Calculated properties

Formula	Case	Functional	Remark	Result
amorphous In-Ga-Zn-O (In:Ga:Zn = 2:1:1)	O atom (neighbours Zn at 1.98 Å (which has 5 O), In at 2.02 Å (5 O), In at 2.15 Å (6 O); 3.02 Å from the defect) at an O vacancy (charge 0; the missing O was bonded to 2 In and 1 Ga; nearest metals Ga at 1.6 Å, In at 1.9 Å, In at 2.6 Å, Zn at 2.7 Å and Zn at 2.9 Å), 1 eV broadening, energies calibrated against the measured ZnO peak	LAK with a full core hole on r2SCAN geometries	such values missed their lab check; a learned potential made the glass	onset of the O K-edge absorption (where the cross-section reaches 0.25 Mb) 530.45 eV; centroid of the O K-edge absorption (over 528 to 548 eV) 538.60 eV; peak energy of the O K-edge absorption (1st of 4 peaks) 531.6 eV; peak energy of the O K-edge absorption (2nd of 4 peaks) 533.3 eV; peak energy of the O K-edge absorption (3rd of 4 peaks) 537.6 eV; peak energy of the O K-edge absorption (4th of 4 peaks) 541.3 eV
Cl/Si(001)-(2×1) with rebonded SB-type steps	reaction SiH2(g) + Cl* → SiH2Cl* (insertion in a surface bond) at a surface Si atom that is rebonded to a step, surface cell area 4.73 nm²	HSE06-D3(BJ)//r2SCAN+rVV10 with a ωB97M-V cluster correction	not checked against measurements; a higher saddle may lie on the way; a structure isn't fully relaxed	transition-state energy (relative to the separated reactants) -0.50 eV